Simulation summary

Crystal; Functional; AFQMC volume correction [%]
K2NiF4-type Ba₂ZrS₄; AFQMC on the volume (against r2SCAN); -2.3